Simulation summary

We ran DFT (PBEsol) on rhombohedral FeRh4 (R-3m, #166) and found that its lattice constant a is 2.657 Å, its lattice constant c is 32.22 Å, its density is 11.83 g/cm³, its mean distance to the nearest neighbour is 2.603 Å, its shortest distance from Rh to its first shell of neighbours is 2.568 Å and its longest distance from Rh to its first shell of neighbours is 2.701 Å.

When tetragonal NbO5Sb (P4/nmm, #129) is calculated with DFT (r2SCAN), the bulk modulus is 101 GPa.

We ran DFT (r2SCAN) on trigonal AuPd2Te6 (P-31m, #162) (P-31m-ordered, unlike-pair fraction 67%) and found that its calculated band gap is 0.00 eV.

We ran PET-MAD-S 1.6 (machine-learned potential) on rhombohedral AsGa5P2Sb2 (R3m, #160) and found that its lowest optical phonon at the zone centre (negative if imaginary) is 24.19 cm⁻¹.

We ran TASK on orthorhombic InPd2Pt3 (Fddd, #70) (-3% equibiaxial strain in (001)) and found that its density of states within about 0.4 eV of the Fermi level is 0.750 states/eV per atom.

When monoclinic MoNbSe6W (Cm, #8) (at 3 GPa) is calculated with rev-vdW-DF2, the density of states within about 0.2 eV of the Fermi level is 0.399 states/eV per atom.

We ran MACE-MPA-0 (machine-learned potential) on orthorhombic Al3B5PSb7 (Pmm2, #25) (-1.6% uniaxial strain parallel to [100]) and found that its energy relative to the unstrained cell is 1.562 meV/atom and its uniaxial stress, positive in tension is -1.480 GPa.

When tetragonal Al4Fe5Ge (P4/mmm, #123) is calculated with DFT (r2SCAN) (remark: doubtful), the volume is 11.9 Å³ per atom.

We ran vdW-DF on Zr2CoSi2 (Immm) and found that its density of states within about 0.2 eV of the Fermi level is 0.621 states/eV per atom.

When tetragonal Co5MgZr4 (P4/mmm, #123) is calculated with MS1 (remark: doubtful), the density of states within about 0.2 eV of the Fermi level is 0.539 states/eV per atom and the largest spin moment on one atom is 1.474 μB.

When K2MgGeS4 (I-42m) is calculated with DFT (r2SCAN), the formation energy is -1.25 eV per atom.

When orthorhombic NiSSi (Pca21, #29) is calculated with hybrid DFT (HSE06), the volume is 13.7 Å³ per atom.

When GaSeS (Pmna) is calculated with PET-MAD-S 1.6 (machine-learned potential), the formation energy is -0.58 eV per atom.

When orthorhombic AlAs2Ga3P2 (Fmm2, #42) (+1.5% equibiaxial strain in (100)) is calculated with MS2, the energy relative to the unstrained cell is 5.262 meV/atom and the mean in-plane stress, positive in tension is 2.560 GPa.

When trigonal Pt2S7Se3Sn3 (P3m1, #156) is calculated with r2SCAN+D3(BJ), the electron effective mass is 0.51 electron masses.

When trigonal Se6Sn2Te (P-31m, #162) is calculated with MACE-MPA-0+D3(BJ) (machine-learned potential), the bulk modulus is 31 GPa.

We ran BEEF-vdW on orthorhombic HNiS2 (Pmn21, #31) and found that its density of states within about 0.2 eV of the Fermi level is 0.248 states/eV per atom.

We ran DFT (r2SCAN) on orthorhombic B2FeOs2Zr (Cmmm, #65) (ferromagnetic alignment) and found that its density of states within about 0.4 eV of the Fermi level is 0.456 states/eV per atom, its spin polarisation near the Fermi level is -17.31 % and its largest spin moment on one atom is 2.136 μB.

We ran DFT (r2SCAN) on Co3Pd5 (P4/mmm) (-1.5% biaxial strain in the (001) plane) and found that its density of states within about 0.2 eV of the Fermi level is 0.733 states/eV per atom, its spin polarisation near the Fermi level is -59.16 %, its largest spin moment on one atom is 2.216 μB, its orbital moment of the most magnetic element is 0.098 μB, its energy relative to the unstrained cell is 4.867 meV/atom and its mean in-plane stress, positive in tension is -4.247 GPa.

We ran DFT (r2SCAN) on tetragonal CdPb2S3 (I4/mmm, #139) (biaxially strained by +1.5% in the (110) plane, cell otherwise fixed) and found that its energy relative to the unstrained cell is 4.071 meV/atom and its mean in-plane stress, positive in tension is 1.617 GPa.

When y-YDS (-1% equibiaxial strain in (001)) is calculated with hybrid DFT (HSE06), the calculated smallest direct gap is 7.206 eV.

We ran DFT (PBEsol) on orthorhombic Mg3PbSeTe3 (Pmm2, #25) and found that its electron effective mass is 0.46 electron masses.

We ran DFT (r2SCAN) on orthorhombic As2GeLa6 (Amm2, #38) and found that its volume is 29.1 Å³ per atom.

We ran MACE-MPA-0 (machine-learned potential) on cubic CrFe3Te4 (P-43m, #215) and found that its volume is 24.3 Å³ per atom.

We ran SevenNet-l3i5 (machine-learned potential) on tetragonal Al5Ni4 (I4/mmm, #139) and found that its volume is 12.6 Å³ per atom.

We ran DFT (r2SCAN) on hexagonal AuIn4Ni7 (P-6m2, #187) and found that its density is 10.18 g/cm³, its mean distance to the nearest neighbour is 2.531 Å, its lattice constant a is 4.353 Å, its lattice constant c is 10.61 Å and its mean distance from the Au site to its 11 nearest neighbours is 2.771 Å.

We ran SG4 on hexagonal copper(I) antimonide (P63/mmc, #194) and found that its volume is 14.2 Å³ per atom.

When hexagonal AgCo4Ni (P-6m2, #187) is calculated with r2SCAN+rVV10, the density of states within about 0.2 eV of the Fermi level is 0.547 states/eV per atom, the spin polarisation near the Fermi level is -51.81 % and the largest spin moment on one atom is 1.880 μB.

We ran DFT (PBEsol) on rhombohedral AgH5Rb4 (R-3m, #166) and found that its hole mass (harmonic mean over directions) is 0.904 m_e.

We ran DFT (r2SCAN) on trigonal AlInO6W (P-31c, #163) and found that its formation energy is -2.48 eV per atom.

We ran SOGGA on orthorhombic BrF2I3Rb2 (Cmcm, #63) (Amm2-ordered, unlike-pair fraction 50%) (remark: doubtful: it includes the strain energy of another functional's geometry) and found that its energy relative to the I4mm order is -3.410 meV/atom.

When γ′-Co3Ta (shear strain of +1.5% between the [001] and [110] directions) is calculated with DFT (r2SCAN), the calculated band gap is 0.00 eV.